Simulation summary

Within r²SCAN, Sn2CSi [P21/m] is found to have a volume of 21 Å³ per atom.